DFT results

FeCN2 in R-3m; r²SCAN; net spin moment 0.0 μ_B/atom